First-principles data

compound; system; method; remark; final-state relaxation term in BE(N 1s) − BE(substrate N 1s) [eV]
AlN(0001) with its top Al layer fully capped by NH2 and NH3 in a 3:1 ratio; "surface N atom (bonded to 2 H and N; accepting 2 H bonds from N; 1.1 Å above the adsorbate-free surface's top heavy atom) beside reacted XeF2 (split into Xe (with no bond to the surface), F (with no bond to the surface) and F (on Al)), coverage = 1.00/nm2"; r2SCAN ΔSCF on r2SCAN+rVV10 geometries; "its lab check passed, but had no case like this; the slab has an unscreened polarization field; other products may be lower"; 1.39